{"formula": "LiHgPd2F8", "sg": "C2/m, No. 12", "xc": "HSE06", "calculated least direct gap [eV]": 0.48}